Computed values

According to DFT-r2SCAN, tetragonal Cu2 Mg1 Sr2 [No. 127] has a mean Bader basin volume (Sr) of 21.6 Å³, a mean Bader basin volume (Mg) of 26.0 Å³ and a mean Bader basin volume (Cu) of 32.8 Å³.